First-principles data

| Formula | Symmetry | Method | Result |
|---|---|---|---|
| hexagonal ScCoGa | P-62m | DFT (r2SCAN) | second-order elastic constant C11 163 GPa; second-order elastic constant C12 83.1 GPa; second-order elastic constant C13 85.5 GPa; second-order elastic constant C33 137 GPa; second-order elastic constant C44 69.4 GPa |
| orthorhombic BaLaPd10 | Pmmm | DFT (r2SCAN) | second-order elastic constant C44 34.4 GPa; second-order elastic constant C55 47.4 GPa; second-order elastic constant C66 52.3 GPa |